DFT results

According to rev-vdW-DF2, trimethylgallium, Ga(CH3)3, on bare Pd(111) (coverage 0.95 per nm², reacted: split into GaCH3 (on Pd) and 2 × CH3 (on Pd), 2 Ga-C bonds opened) has a length of the shortest adsorbate-to-surface Ga-Pd bond of 2.42 Å.